Calculations on an O_N center (site 2 of 5) in ordered Sc₀.₃₇₅Ga₀.₃₇₅Al₀.₂₅N (No. 12) (on 1 of 24 sublattice sites) with HSE06 yield a calculated width of the largest electronic gap close to EF of 2.995 eV and a calculated energy of the lowest unoccupied state relative to the highest occupied state of 0.000 eV.